DFT results

Compound	Space group	Theory	Remark	Result	observed
triclinic CrTiO3	P-1	r2SCAN+U+rVV10	-	max. atomic moment 2.45 Bohr magnetons; magnetisation μ0M 0.00 T	-
trigonal CsCo(SeO4)2	P-3	r2SCAN+U	the magnetic order is undecided	max. atomic moment 3.07 Bohr magnetons; magnetisation μ0M 0.24 T; energy of the lowest non-ferromagnetic order relative to the ferromagnetic state 0.0 meV per magnetic atom	-
Cs3CuCoO4	Immm	r2SCAN	-	max. atomic moment 2.89 Bohr magnetons; magnetisation μ0M 0.00 T; energy of the lowest non-ferromagnetic order relative to the ferromagnetic state -33 meV per magnetic atom	-
FeIr(BO3)2	R-3	r2SCAN+U	-	max. atomic moment 4.02 Bohr magnetons; magnetisation μ0M 0.00 T; energy of the lowest non-ferromagnetic order relative to the ferromagnetic state -4 meV per magnetic atom	-
hexagonal CuHfTa2S6	P6_3/mcm	r2SCAN+rVV10	-	max. atomic moment 0.17 Bohr magnetons; magnetisation μ0M 0.07 T; magnitude of the spin polarization at the Fermi level 20 %; energy of the lowest non-ferromagnetic order relative to the ferromagnetic state 2 meV per magnetic atom	-
orthorhombic KMn4AsSe3	Cmcm	r2SCAN+rVV10	-	max. atomic moment 4.02 Bohr magnetons; magnetisation μ0M 0.00 T; energy of the lowest non-ferromagnetic order relative to the ferromagnetic state -434 meV per magnetic atom	-
monoclinic U2TaC2	C2/m	r2SCAN	-	max. atomic moment 0.25 Bohr magnetons; magnitude of the spin polarization at the Fermi level 0.0 %	-
tetragonal Gd2ZrPt5Se	I4/mmm	r2SCAN	-	max. atomic moment 7.03 Bohr magnetons; magnetisation μ0M 0.00 T; magnitude of the spin polarization at the Fermi level 0.0 %	-
tetragonal AgF2 (silver(II) fluoride)	I4_1/a	r2SCAN	-	max. atomic moment 0.52 Bohr magnetons; magnetisation μ0M 0.00 T; energy of the lowest non-ferromagnetic order relative to the ferromagnetic state -13 meV per magnetic atom	AgF2 (orthorhombic, Pbca): ordered moment = 0.66 μB (for Ag, 4.2 K)
monoclinic Co2CrBr6	Pc	r2SCAN+U+rVV10	the magnetic order is undecided	max. atomic moment 3.54 Bohr magnetons; magnetisation μ0M 0.11 T; energy of the lowest non-ferromagnetic order relative to the ferromagnetic state -19 meV per magnetic atom	-
monoclinic MnFeSi2N4	P2_1	r2SCAN	-	max. atomic moment 3.84 Bohr magnetons; magnetisation μ0M 0.00 T; energy of the lowest non-ferromagnetic order relative to the ferromagnetic state -283 meV per magnetic atom	-
tetragonal CaYFe2Ni2Ge2Si2	P-4m2	r2SCAN	-	max. atomic moment 2.32 Bohr magnetons; magnetisation μ0M 0.00 T; magnitude of the spin polarization at the Fermi level 0.0 %; energy of the lowest non-ferromagnetic order relative to the ferromagnetic state -53 meV per magnetic atom	-
orthorhombic ZrCl3 (zirconium trichloride)	Pnma	r2SCAN+D4	-	max. atomic moment 0.54 Bohr magnetons; magnetisation μ0M 0.00 T; magnitude of the spin polarization at the Fermi level 0.0 %; energy of the lowest non-ferromagnetic order relative to the ferromagnetic state -8 meV per magnetic atom	-
HfMnCo2	Fm-3m	r2SCAN	-	max. atomic moment 3.49 Bohr magnetons; magnetisation μ0M 1.09 T; magnitude of the spin polarization at the Fermi level 64 %; energy of the lowest non-ferromagnetic order relative to the ferromagnetic state 149 meV per magnetic atom	-
cubic Co2WAl	Fm-3m	r2SCAN	-	max. atomic moment 1.37 Bohr magnetons; magnetisation μ0M 0.68 T; magnitude of the spin polarization at the Fermi level 88 %; energy of the lowest non-ferromagnetic order relative to the ferromagnetic state 101 meV per magnetic atom	-
monoclinic InTaS3I	Pc	r2SCAN+rVV10	the magnetic order is undecided	max. atomic moment 0.31 Bohr magnetons; magnetisation μ0M 0.05 T; magnitude of the spin polarization at the Fermi level 57 %	-
orthorhombic LiFe3O4	Pmmn	r2SCAN+U	-	max. atomic moment 3.77 Bohr magnetons; magnetisation μ0M 0.00 T; energy of the lowest non-ferromagnetic order relative to the ferromagnetic state -106 meV per magnetic atom	-
monoclinic Li2FeCrO4	P2/c	r2SCAN+U	-	max. atomic moment 3.98 Bohr magnetons; magnetisation μ0M 0.00 T; energy of the lowest non-ferromagnetic order relative to the ferromagnetic state -26 meV per magnetic atom	-
hexagonal MnV2O7	P6_3/m	r2SCAN+U	-	max. atomic moment 2.56 Bohr magnetons; magnetisation μ0M 0.00 T; energy of the lowest non-ferromagnetic order relative to the ferromagnetic state -1 meV per magnetic atom	-
monoclinic Li4CrReO6	C2	r2SCAN+rVV10	-	max. atomic moment 2.31 Bohr magnetons; magnetisation μ0M 0.00 T; energy of the lowest non-ferromagnetic order relative to the ferromagnetic state -70 meV per magnetic atom	-
orthorhombic W2Br3Cl3	Amm2	r2SCAN+U+rVV10	-	max. atomic moment 1.85 Bohr magnetons; magnetisation μ0M 0.00 T	-
tetragonal CsFeF4	I-42m	r2SCAN	-	max. atomic moment 3.78 Bohr magnetons; magnetisation μ0M 0.41 T; energy of the lowest non-ferromagnetic order relative to the ferromagnetic state 0.0 meV per magnetic atom	-
tetragonal MoClF2	P4_2/mnm	r2SCAN+U	-	max. atomic moment 1.74 Bohr magnetons; magnetisation μ0M 0.00 T; energy of the lowest non-ferromagnetic order relative to the ferromagnetic state -25 meV per magnetic atom	-
Co2PdPt4Cu	P4mm	r2SCAN	the magnetic order is undecided	max. atomic moment 2.25 Bohr magnetons; magnetisation μ0M 0.59 T; magnitude of the spin polarization at the Fermi level 49 %; energy of the lowest non-ferromagnetic order relative to the ferromagnetic state 3 meV per magnetic atom	-
tetragonal RbCoO2	P4_12_12	r2SCAN+U	-	max. atomic moment 2.69 Bohr magnetons; magnetisation μ0M 0.00 T; energy of the lowest non-ferromagnetic order relative to the ferromagnetic state -252 meV per magnetic atom	-
trigonal LaRhSbO6	P312	r2SCAN	-	max. atomic moment 0.52 Bohr magnetons; magnetisation μ0M 0.09 T	-
rhombohedral La2CuCoO6	R-3	r2SCAN+U	-	max. atomic moment 2.79 Bohr magnetons; magnetisation μ0M 0.20 T	-
monoclinic Cs2NiI4	P2_1/m	r2SCAN+rVV10	-	max. atomic moment 1.45 Bohr magnetons; magnetisation μ0M 0.00 T; energy of the lowest non-ferromagnetic order relative to the ferromagnetic state -12 meV per magnetic atom	-
TlCu2O4	I41/a	PBE	-	max. atomic moment 0.15 Bohr magnetons; magnetisation μ0M 0.00 T; magnitude of the spin polarization at the Fermi level 0.0 %; energy of the lowest non-ferromagnetic order relative to the ferromagnetic state -2 meV per magnetic atom	-
monoclinic Cs3Na2Ni2F12	Cm	r2SCAN+U	the magnetic order is undecided	max. atomic moment 0.92 Bohr magnetons; magnetisation μ0M 0.04 T; energy of the lowest non-ferromagnetic order relative to the ferromagnetic state 0.0 meV per magnetic atom	-
orthorhombic ThNi3Pt2	Cmmm	r2SCAN	-	max. atomic moment 0.54 Bohr magnetons; magnetisation μ0M 0.16 T; magnitude of the spin polarization at the Fermi level 44 %; energy of the lowest non-ferromagnetic order relative to the ferromagnetic state 16 meV per magnetic atom	-
monoclinic Gd4CN2Se	P2_1/m	r2SCAN	the magnetic order is undecided	max. atomic moment 6.96 Bohr magnetons; magnetisation μ0M 0.00 T; magnitude of the spin polarization at the Fermi level 0.0 %; energy of the lowest non-ferromagnetic order relative to the ferromagnetic state -1.7 meV per magnetic atom	-